Simulation summary

Crystal, Symmetry, Functional, Result
Li1 S2 Sb1, R3̄, r2SCAN, energy separation between the two highest valence bands 0.31 eV
Ca2NiCu3, P63/mmc, r2SCAN, L* (CIELAB colour) 82; CIE 1976 a* coordinate 2; b* 7; chroma in the CIE L*a*b* colour space 7